| crystal | case | theory | remark | result |
|---|---|---|---|---|
| gaseous As(NMe2) | name: (dimethylamido)arsenic | G0W0@ωB97X-D3(BJ)//ωB97X-D3(BJ) | not checked against measurements; a ground state's spin is unsure | negative of the energy of occupied level 13 relative to vacuum, counted from the highest, degenerate levels grouped 17.6 eV; negative of the energy of occupied level 14 relative to vacuum, counted from the highest, degenerate levels grouped 18.4 eV; negative of the energy of occupied level 15 relative to vacuum, counted from the highest, degenerate levels grouped 21.0 eV; negative of the energy of occupied level 16 relative to vacuum, counted from the highest, degenerate levels grouped 21.3 eV; negative of the energy of occupied level 17 relative to vacuum, counted from the highest, degenerate levels grouped 23.3 eV; negative of the energy of occupied level 18 relative to vacuum, counted from the highest, degenerate levels grouped 28.0 eV |
| near-interface O vacancy complexed with 2 F atoms at HfO₂/Ge(001) | 0.4 Å inside the amorphous HfO₂ layer from interface 1, the top (001) Ge face | HISS | one site in one model; shallow levels aren't counted; includes a wider rearrangement of the stack | stable defect charge state q from VBM to CBM of Ge 0.00 e |